When Cl at the symmetric [1-100] tilt grain boundary with (11-24) boundary plane in hcp Ru (substituting for Ru 0.8 Å from the boundary plane, one solute atom per 0.65 nm²) is calculated with r²SCAN (remark: this method missed its lab check), the solute binding energy relative to a substitutional site in bulk Ru, negative if bound is -1.30 eV.